Compound  Case  Functional  Remark  Result
unsupported 5-cation-layer (111) slab cleaved from ferroelectric o-Hf0.5Zr0.5O2 (Pca21)  [001] polar axis, Hf and Zr on alternating atomic planes, H2O adsorbed on both surfaces at 4 per 45 Å² each  r2SCAN+rVV10  not checked against measurements  effective coordination number in cation layer 1 (counted from the polarization's positive face) 6.4; effective coordination number in cation layer 2 (counted from the polarization's positive face) 6.5; effective coordination number in cation layer 3 (counted from the polarization's positive face) 6.6; effective coordination number in cation layer 4 (counted from the polarization's positive face) 6.6; effective coordination number in cation layer 5 (counted from the polarization's positive face) 6.6
w-ZnO containing uncompensated V_O at 2.08% of the O sites  single-domain configuration, supercell of Zn48O47, σij = 0 for all components  GGA-PBEsol  not checked against measurements  elastic constant C11 195 GPa; elastic constant C12 116 GPa; elastic constant C13 103 GPa; elastic constant C33 209 GPa; elastic constant C44 36 GPa
ligand-exchange pathway from TiI4 + BH3 to TiHI3 + BH2I in the gas phase  -  ωB97X-D3(BJ)  -  Ti-I distance (reacting bond in the first reactant) 2.49 Å; Ti-I Mayer bond order (reacting bond in the first reactant) 1.33; Hirshfeld charge on the Ti in the first reactant 0.17 e; B-H distance (reacting bond in the second reactant) 1.20 Å; B-H Mayer bond order (reacting bond in the second reactant) 0.98; Hirshfeld charge on the B in the second reactant 0.18 e
gaseous ZnMe(OEt)  name: ethoxo(methyl)zinc  r2SCAN-D4//ωB97X-D3(BJ)  not checked against measurements  vertical ionization energy 9.04 eV; adiabatic ionization energy 8.71 eV
gas-phase dissociation AlH2(nPr) → AlH2 + nPr  -  ωB97M-V//ωB97X-D3(BJ)  not checked against measurements  bond dissociation energy at 0 K 3.35 eV
O_i near the a-Al2O3/a-InGa3Zn2O8 interface  6.4 Å into the amorphous InGa3Zn2O8 from interface 2, bonded to 1 O at charge +2, bonded to 1 Ga + 2 In + 1 Zn at charge -2  r²SCAN  one site in one model; the glass itself may hold the carrier; the same calculation in HSE06 missed its lab check  transition level above valence band of amorphous InGa3Zn2O8 (+2/+1) 0.18 eV
a-HfO2 (6.7 OH/nm²)  tetrakis(dimethylamido)hafnium adsorbed on a full inhibitor layer of ethanol (bound by EtOH + OH* → C2H5O* + H2O; 5.9 per nm²), 1.19 nm² supercell, gas pressure 10 Pa  transition-state theory on HSE06-D3(BJ)//r2SCAN+rVV10  not checked against measurements; one patch of a glass that a learned potential made; with estimated vibrations  log10 of the equilibrium fractional coverage by the intact molecule, ignoring reactions (250 °C) -7.3
O vacancy near the SiO2/Si0.75Ge0.25(001) interface, Si0.75Ge0.25 coherently strained to Si  0.1 Å into the amorphous SiO2 from interface 1, total charge 0, reaction: Si-Si + HF → Si-F + H-Si  r2SCAN + transition-state theory with a kT/h prefactor  one path at one site in one model; not checked against measurements  log10 of the zero-point-corrected forward rate per second (at 125 °C) -5.3; log10 of the zero-point-corrected forward rate per second (at 400 °C) 2.4; log10 of the zero-point-corrected reverse rate per second (at 125 °C) -22.5; log10 of the zero-point-corrected reverse rate per second (at 400 °C) -7.8